At the DFT-LDA level, indium(II) telluride (P-6m2) shows a softest optical mode frequency at q = 0 (negative if unstable) of 17.77 cm⁻¹.